boron nitride in Pbam
functional: HSE06+D3
magnetic moment per atom: 0.00 μB per atom

BiAl3O6 in P-1
functional: r2SCAN+rVV10
volumetric mass density: 5.19 g/cc
decomposition energy (negative if stable): 124 meV per atom
energy of cohesion: 5.84 eV atom⁻¹

CuCd4O5 in P-1
functional: r2SCAN+U
largest atomic magnetic moment: 0.67 μB
saturation magnetic polarisation J_s: 0.00 T
energy by which FM order is favored over the best competing order: -1 meV per magnetic atom

Ta3NiH4 in R3c
functional: DFT (r2SCAN)
modulus of rigidity (G): 70 GPa
Young's modulus E: 189 GPa

Cs2BaTe2 in Ibam, (121) surface
functional: r2SCAN+rVV10
γ_surf: 0.25 J/m2

V5CrGa3N3 in P3m1
functional: DFT (r2SCAN)
enthalpy of formation: -0.77 eV atom⁻¹

La3Th4Ga3 in P4bm
functional: DFT (r2SCAN)
enthalpy of formation: -0.34 eV atom⁻¹

NbFe4Al8 in I4/mmm
functional: DFT (r2SCAN)
average volume per atom: 13.8 Å³ per atom

calcite-type barium carbonate
functional: DFT (r2SCAN)
enthalpy of formation: -2.38 eV atom⁻¹
experimental value: BaCO3 (witherite, Pnma): formation enthalpy = -1213 kJ/mol (298 K)

Hf4VC3As2 in P-3m1
functional: DFT (PBEsol)
modulus of rigidity (G): 137 GPa
Young's modulus E: 334 GPa

MnHf3Te4 in P-3m1
functional: r2SCAN+rVV10
enthalpy of formation: -0.49 eV atom⁻¹

cobalt orthogermanate in I-42d
functional: DFT (r2SCAN)
enthalpy of formation: -1.41 eV atom⁻¹